Calculated properties

a 5-atom Nb cluster on bare Ge(100), with buckled dimers (p(2×2)), lowest heaped or upright form / r2SCAN+rVV10 (remark: an atom lies within the surface) / shortest Nb-Nb distance within the cluster 2.54 Å / shortest distance to a surface Ge atom 2.59 Å / net Bader charge on the cluster 2.86 e / net Hirshfeld spin moment on the cluster 0.9 μB / adhesion energy against the free cluster frozen in this shape (positive if bound) 13.81 eV
GaSb(110) surface without adsorbates, reaction Ga(CH3)3(g) → Ga(CH3)2* + CH3* (dissociative adsorption; Ga(CH3)2 goes to the Sb atom and CH3 to the Ga atom) at two bonded surface atoms (bare Ga and bare Sb), 1.58 nm² slab cell / transition-state theory on rev-vdW-DF2//r2SCAN+rVV10 (remark: r2SCAN+rVV10 missed its lab check on barriers) / log10 of the rate of crossing the barrier in s⁻¹ (from the gas at 1 Torr, per free site, 400 °C) 1.6 / log10 of the rate of crossing the barrier in s⁻¹ (from the gas at 1 Torr, per free site, 550 °C) 1.2 / log10 of the rate of crossing the barrier in s⁻¹ (from the gas at 1 Torr, per free site, 700 °C) 1.0 / log10 of the rate constant of crossing the barrier in s⁻¹ (from the adsorbed state, 400 °C) 9.7 / log10 of the rate constant of crossing the barrier in s⁻¹ (from the adsorbed state, 550 °C) 10.1 / log10 of the rate constant of crossing the barrier in s⁻¹ (from the adsorbed state, 700 °C) 10.4
Br-transfer step from adsorbed CH3Br to the W(110) surface, CH3Br* → CH3* + Br* / harmonic transition-state theory on rev-vdW-DF2 (remark: this method missed its lab check on barriers) / log10 of the forward rate constant in s⁻¹ (200 °C) 10.7 / log10 of the forward rate constant in s⁻¹ (300 °C) 11.2 / log10 of the forward rate constant in s⁻¹ (400 °C) 11.5 / log10 of the backward rate constant in s⁻¹ (300 °C, per site at unit coverages) -9.1 / log10 of the reaction probability per collision from the gas (300 °C) 0.0
amorphous Zr41Si11N48 / DFT (r2SCAN) (remark: not checked against measurements; a learned potential made the glass) / density 5.44 g/cm³ / rough bulk modulus 140 GPa
gadolinium-doped tetragonal HfO2 (space group P42/nmc) with Gd on 12.5% of its cation sites and compensating vacancies on 3.12% of its O sites, epitaxially strained to the (001) plane of the polar phase at +2% biaxial strain, in its own lowest-energy orientation, single Hf28Gd4O62 SQS / DFT (PBEsol) (remark: the same calculation in r2SCAN+rVV10 missed its lab check; the tetragonal cell is distorted, and is tetragonal only on average) / energy relative to the polar Pca21 film -5.1 meV per formula unit
rutile germanium dioxide in P4_2/mnm, pair made of a Ge monovacancy and Zr at the Ge position, in the energetically most favorable arrangement on its migration route / DFT (PBEsol) (remark: a rival form or path lies close; not checked against measurements) / lowest principal value of the elastic dipole (positive if it expands the crystal) (charge -4, Fermi level at the valence band top) 18.9 eV / middle principal value of the elastic dipole (positive if it expands the crystal) (charge -4, Fermi level at the valence band top) 29.9 eV / highest principal value of the elastic dipole (positive if it expands the crystal) (charge -4, Fermi level at the valence band top) 33.3 eV
TS-4 in the H3PO4-assisted hydrolysis of silicon nitride in water, modelled as Si-N bond cleavage in the SiF3-NHSi(OH)3 cluster, 3 further explicit waters, etchant at 1 mol/L, associative path; at this point: H transfer / B3LYP-D4/C-PCM / Si-N distance (bond to the leaving group) 1.978 Å / magnitude of the imaginary frequency 498 cm-1
•Ga≡N3 defect near the HfO2/GaN(0001) interface, 0.7 Å into the GaN from interface 1, the Ga face, (0001), of GaN against HfO2, total charge 0, reaction: Ga• + NH3 → Ga-NH2 + H / RPBE + transition-state theory with a kT/h prefactor (remark: one path at one site in one model; the released atom ends up bonded, not free; the products have a lower arrangement; the end differs between HSE06 and r2SCAN; not checked against measurements) / log10 of the zero-point-corrected reverse rate per second (at 125 °C) 8.2 / log10 of the zero-point-corrected reverse rate per second (at 400 °C) 10.4
amorphous In-Zn oxide (In:Zn = 5:1), O atom (bonded to 4 In at 2.13 to 2.23 Å), defect-free, quenched sample 7 / HSE06 on r2SCAN geometries (remark: such values missed their lab check; a learned potential made the glass; the sign means little, as η is near 1) / quadrupole coupling C_Q of ¹⁷O 2.24 MHz
the gas-phase ligand exchange WO2Cl2 + BBr3 → WO2BrCl + BBr2Cl / ωB97X-D3(BJ) / W-Br distance (new bond in the first product) 2.39 Å / W-Br Mayer bond order (new bond in the first product) 1.09 / Hirshfeld charge on the W in the first product 0.75 e / B-Cl distance (new bond in the second product) 1.73 Å / B-Cl Mayer bond order (new bond in the second product) 1.36 / Hirshfeld charge on the B in the second product 0.11 e
amorphous-phase InGaZnO4 with a clean, unfunctionalized surface, etch step (*Br)(*O)2ZnBr → the surface without it + ZnBr2(g) (ZnBr2 leaving; once the site has reacted with 2 HBr), at the Zn that starts bonded to O at 1.92, O at 2.03, Br at 2.33 and Br at 2.63 Å, whose 1.92 Å bond breaks, whose 2.03 Å bond breaks, 1.16 nm² cell / HSE06-D3(BJ)//r2SCAN+rVV10 (remark: not checked against measurements; it's only for a move to another site; one patch of a glass that a learned potential made; other bonds change too) / reaction energy (to the adsorbed products, before desorption) 0.52 eV
silicon–chlorine bond cleavage by HF in aqueous media on a halogen-etched silicon surface modeled as a Si(SiH3)3–Cl cluster, 3 added explicit waters, c(etchant) = 1 mol/L, along the associative path / ωB97M-V/SMD//B3LYP-D4 (remark: this method missed its lab check) / Gibbs energy of the first transition state relative to the separated reactants (Si-F forms and H transfer, 25 °C) 26.6 kJ/mol / Gibbs energy of the intermediate relative to the separated reactants (adduct, 25 °C) 10.1 kJ/mol / Gibbs energy of the product complex relative to the separated reactants (25 °C) -3.6 kJ/mol
gas-phase formation of SiBr2I2 and HBr from SiBr3I and HI by protonolysis / transition-state theory with Eckart tunneling on PBE0-D3(BJ)//ωB97X-D3(BJ) (remark: the same calculation in ωB97M-V missed its lab check on rates) / log10 of the rate constant in cm³ molecule⁻¹ s⁻¹ (100 °C, high-pressure limit) -34.4 / log10 of the rate constant in cm³ molecule⁻¹ s⁻¹ (200 °C, high-pressure limit) -29.9 / log10 of the rate constant in cm³ molecule⁻¹ s⁻¹ (300 °C, high-pressure limit) -26.9 / log10 of the rate constant in cm³ molecule⁻¹ s⁻¹ (400 °C, high-pressure limit) -24.8
first intermediate (INT1) of the OH⁻-induced Si-Si bond cleavage in SiF3-SiH(SiH3)2 (silicon cluster model) in water, 3 further explicit waters, etchant at 1 mol/L, associative path; at this point: adduct / B3LYP-D4/C-PCM / Si-Si distance (bond to the leaving group) 2.349 Å / Si-O distance (new bond) 1.673 Å / angle between the new bond and the bond to the leaving group 122 degrees
a single Ni adatom on monolayer h-BN under 3% of biaxial tension / rev-vdW-DF2 (remark: the same calculation in r2SCAN+rVV10 missed its lab check on metal adatoms; the program warned about an electronic state) / adsorption energy from the free atom (negative if bound) -1.346 eV
amorphous In-Ga oxide (In:Ga = 2:1), In atom (bonded to 7 O; 3.94 Å from the defect) at an O vacancy holding one H (charge +1; as H on metal; the missing O was bonded to 4 In; nearest metals In at 2.0 Å, In at 2.2 Å, In at 2.3 Å, In at 2.6 Å and In at 3.6 Å) / DFT (r2SCAN) (remark: such values missed their lab check, which had only other elements; a learned potential made the glass; the sign means little, as η is near 1) / quadrupole coupling C_Q of ¹¹⁵In -285 MHz / field-gradient asymmetry η 0.95
amorphous Ga-Zn-O with Ga:Zn = 1:1, O atom (bonded to 2 Ga and 1 Zn at 1.83 to 2.07 Å), quenched, defect-free, sample ID 6 / DFT (r2SCAN) (remark: such values missed their lab check; a learned potential made the glass) / quadrupole coupling C_Q of ¹⁷O 4.98 MHz / field-gradient asymmetry η 0.62
the gas-phase ligand exchange PtH2(MeCp)(CH3) + AlH3 → PtH3(MeCp) + AlH2(CH3) / ωB97X-D3(BJ) / Pt-H distance (new bond in the first product) 1.55 Å / Pt-H Mayer bond order (new bond in the first product) 0.88 / Hirshfeld charge on the Pt in the first product 0.25 e / Al-C distance (new bond in the second product) 1.95 Å / Al-C Mayer bond order (new bond in the second product) 1.07 / Hirshfeld charge on the Al in the second product 0.52 e
alumina (Al2O3) in R-3c, cleavage fracture along a (01-12) sheet of H_i defects, corundum-type structure, 2.05 H per nm² or 1 per 2 primitive cells of the plane, neutral cell, cut between atomic planes 1.35 Å apart, with O outermost on both sides / r2SCAN+rVV10 on r2SCAN geometries (remark: not checked against measurements; may depend on the slab's thickness) / change in the relaxed work of separation per H atom (its segregation energy from the crystal to the new surface, negative if it embrittles) -2.08 eV / relative change in the relaxed work of separation (from the pure crystal's) -15.6 % / relaxed work of separation (both faces together) 3.71 J/m²
baddeleyite-type hafnium oxide, pair made of F in an interstitial position and Nb at the Hf position, charge -1, spin 1/2, about C1 symmetry, nucleus: Hf with 7 O at 2.04 to 2.26 Å, 3.44 Å from the atom with the most spin / PBEsol on HSE06 geometries / net spin on the atom (in its Voronoi cell) 0.008 electrons
the reaction Ni(tmeda)Cl2(g) + 2 Zn(C2H5)2(g) → Ni(s) + 2 Zn(C2H5)Cl(g) + 3/2 C2H4(g) + 1/2 C2H6(g) + 2 C2H2(g) + 2 HCN(g) + 11/2 H2(g), tmeda: tetramethylethylenediamine / ωB97M(2) with measured sublimation enthalpies (remark: the same calculation in ωB97M-V missed its lab check) / reaction enthalpy at 298 K 8.24 eV
Bi-substituted Σ7 (321)[-111] symmetric tilt GB of fcc Al, one Bi per 0.30 nm² of grain boundary, 0 K tensile test along the boundary normal without Poisson contraction, 52-site bicrystal, smallest width 4.9 Å, boundary separation 14 Å, strain referenced to the pristine bicrystal length, tensile positive / RPBE (remark: not fully relaxed; a rearranged structure's, as it has already given way in part) / normal stress (at 24% strain) 3.9 GPa
zirconium silicate (ZrSiO4) in I4_1/amd, pair made of H in an interstitial position and La at the Zr position, most stable geometry for each charge state / DD-r2SCAN (remark: the pair may not be bound; not checked against measurements) / relaxation volume (charge -2, Fermi level at the valence band top) 20.3 Å³ / relaxation volume (charge -2, Fermi level at the conduction band bottom) 11.7 Å³ / slope of the formation energy with tensile biaxial strain in the (001) plane (charge -2, Fermi level at the valence band top) -359 meV/% / slope of the formation energy with tensile strain under uniaxial stress along [100] (charge -2, Fermi level at the valence band top, minimum over orientations) -184 meV/% / slope of the formation energy with tensile strain under uniaxial stress along [100] (charge -2, Fermi level at the valence band top, maximum over orientations) -157 meV/%
P21/c Hf0.5Zr0.5O2 co-doped with 3.12% Ga on the cation sublattice and 1.56% F on the anion sublattice, zero stress, one Zr16Hf15GaO63F special quasirandom structure (SQS) / DFT (r2SCAN) (remark: not checked against measurements) / mean optical permittivity 4.66
adsorbate-free wurtzite-structure ZnO(10-10), ordered monolayer of the phosphonic acid C11H25O4P (R-PO(OH)2 → RPO3H* + H*, R = 11-hydroxyundecyl, H* on a surface anion) / BEEF-vdW on rev-vdW-DF2 geometries (remark: not checked against measurements; a small difference, which magnifies errors; at one density or more, protons moved, so the layer isn't quite the equation's product) / reaction energy per added molecule (on going from 2.39 to 2.98 per nm², negative if favourable) -3.7 eV
trinickel silicide (Ni3Si) in Pm-3m, I in an interstitial position, most stable site, I takes a site of Si and pushes that atom out, I next to 12 Ni, host Ni/Si displaced off the lattice sites, I taken from HI with release of H2 / DFT (r2SCAN) (remark: not checked against measurements; the lowest interstitial has a host atom off its site, which may take a high barrier to reach; the whole cell distorts with the interstitial, so it may depend much on the cell's size; the small cell strains the interstitial, raising its energy) / solution energy (without zero-point energy) 7.97 eV / solution energy (with zero-point energy) 7.99 eV
reaction RuCl4* + H* → RuCl3* + HCl* on Ru/Si-terminated CsCl-type RuSi(110) precovered with 12.3 H per nm², simulation cell of 0.97 nm² in the surface plane / rev-vdW-DF2 / Ru-Cl distance in the transition state (breaking bond) 2.53 Å / Cl-H distance in the transition state (forming bond) 1.52 Å / magnitude of the transition state's imaginary frequency (rigid slab) 450 cm-1 / net Bader charge on the adsorbate in the transition state -1.18 e / zero-point correction to the forward barrier -0.09 eV
amorphous-phase As2Se3, one N2 molecule, at the bottleneck of one simulation cell, centered 2.17 Å from the nearest atom of the unperturbed glass, shortest guest–host contact N···As 2.96 Å / r2SCAN on r2SCAN+rVV10 geometries (remark: not checked against measurements; a learned potential made the glass; one of the path's saddles is unconfirmed, so the barrier may be too low; a lower path may be missing; the top is approximate, as no saddle converged) / barrier to permeation (highest point of the easiest path through the glass, relative to the free gas) 1.22 eV / barrier to diffusion (highest point of the easiest path through the glass, relative to the lowest site) 1.02 eV
Mg3CdTe4 in P-43m, Sn at the Cd position, atomically ordered alloy / hybrid DFT (HSE06) / distance from the Sn atom to its nearest neighbour, Te (charge +1) 2.90 Å / displacement of the Sn atom from the lattice site (charge +1) 0.02 Å
reaction Ru(acac)2(CO)2* + O* → Ru(acac)2(CO)* + CO2* on Ru(10-11), acac: acetylacetonate / optB88-vdW//rev-vdW-DF2 (remark: the same calculation in rev-vdW-DF2 missed its lab check; the barrier may be far too high, as the path may not begin at the reactant's lowest pose; only an estimate, as no saddle converged) / activation barrier from the separately adsorbed reactants 1.76 eV
bare Pt(111) surface, ordered monolayer of the thiol C10H5F17S (R-SH → RS* + ½ H2, R = 1H,1H,2H,2H-perfluorodecyl), 3.75 molecules per square nanometre, with 1 in the computational cell / rev-vdW-DF2 (remark: this kind of calculation missed its lab check) / monolayer thickness (from the uncoated surface's top atom to the molecules', not counting H) 15.5 Å
gaseous MoF5(SMe), name: pentafluoro(methanethiolato)molybdenum / r2SCAN-D4//ωB97X-D3(BJ) (remark: not checked against measurements; the ion is at best metastable) / adiabatic ionization energy 9.50 eV